According to r²SCAN+U, barium cobalt oxide (Ba2Co2O5) (space group C2/c) has a computed band gap of 1.8 eV.